r²SCAN with semicore states run on amorphous InGaZnO_x (In/Ga/Zn molar ratio 2/3/1), In atom (bonded to 6 O at 2.07 to 2.40 Å), defect-free, melt-quenched sample 3 (remark: such values missed their lab check, which had only other elements; a learned potential made the glass) finished: quadrupole coupling C_Q of ¹¹⁵In = -265 MHz